Computed values

Calculations on the P_Si defect 0.3 Å beneath the Ni/Si-terminated (111) surface of NiSi (b < a < c setting) with rev-vdW-DF2 (remark: this method missed its lab check on pure metals) yield a substitutional impurity formation energy (μ_P set by gaseous PH3 minus 3/2 H2, μ_Si by bulk solid Si) of -0.59 eV and an energy of segregation from the corresponding site 4.9 Å deep to this site (negative if favorable) of -0.43 eV.